First-principles data

Calculations on the lithium titanium oxide Li$_{3}$Ti$_{2}$O$_{5}$ (C2/m, No. 12) with DFT (r2SCAN) yield a maximum atomic magnetic moment μ$_{max}$ of 0.31 Bohr magnetons, a magnetisation μ$_{0M}$ of 0.00 T and an energy by which FM order is favored over the best competing order of -5 meV per magnetic atom. With DFT-PBE, we obtain for ordered Ga$_{0.5}$Al$_{0.5}$N (Pmc2$_{1}$, No. 26) a density ρ of 4.62 g/cc, a decomposition energy (negative if stable) of 1 meV atom⁻¹ and a cohesion energy of 5.06 eV atom⁻¹. With r2SCAN+rVV10, we obtain for the silver neodymium selenide AgNdSe$_{2}$ (P$\bar{4}$2$_{1}$m, No. 113) a mass of selenium liberated in step 1 relative to initial sample mass of 9.6 %. Calculations on the lutetium magnesium ruthenium oxide LuMg$_{2}$RuO$_{6}$ (P1, No. 1) with DFT (r2SCAN) yield a formation energy from the elements of -2.50 eV atom⁻¹. Calculations on Ba$_{2}$CrSbO$_{6}$ (R3m, No. 160) with DFT (r2SCAN) yield a total magnetic moment per atom of 0.00 μ_B/atom. Calculations on GdHgCd2 (Cmcm) with DFT (r2SCAN) yield a total magnetic moment per atom of 0.00 μ_B/atom. Calculations on the barium magnesium phosphide BaMg$_{2}$P$_{2}$ (I4/mmm, No. 139) with HSEsol yield a calculated E$_{gap}$ of 1.16 eV. With r2SCAN+rVV10, we obtain for KCdAs (P4/nmm) a calculated minimum direct energy gap of 0.67 eV. Calculations on the rubidium silver fluoride RbAg$_{2}$F$_{7}$ (C2/c, No. 15) with DFT (r2SCAN) yield a volume per atom of 16.5 A^3/atom. With r2SCAN+rVV10, we obtain for the cesium rubidium sodium selenide Cs$_{2}$Rb$_{3}$NaSe$_{3}$ (Amm2, No. 38) a total magnetic moment per atom of 0.00 μ_B/atom. Calculations on MnPtAl intermetallic (P6$_{3}$/mmc, No. 194) with DFT-PBE yield a total magnetic moment per atom of 0.00 μ_B/atom. With DFT (r2SCAN), we obtain for the bismuth magnesium aluminum oxide BiMg$_{2}$AlO$_{6}$ (C2, No. 5) a calculated E$_{gap}$ of 2.05 eV. With DFT (r2SCAN), we obtain for CaAu3Si2 (P6/mmm) a total magnetic moment per atom of 0.00 μ_B/atom. Calculations on BaHf(BO$_{3}$)$_{2}$ (R$\bar{3}$, No. 148) (start: r²SCAN) with G0W0 from r2SCAN yield a minimum direct gap from r²SCAN-based G₀W₀ of 7.74 eV and a smallest vertical gap minus band gap by single-shot GW on r2SCAN orbitals of 0.05 eV. Calculations on RbMgPO$_{4}$·6H$_{2}$O (Pmn2$_{1}$, No. 31) with r2SCAN+rVV10 yield a formation energy from the elements of -1.56 eV atom⁻¹. Calculations on the lithium magnesium platinum antimonide LiMgPtSb (F$\bar{4}$3m, No. 216) with DFT (r2SCAN) yield a shear modulus of 34 GPa and a Young's modulus of 90 GPa.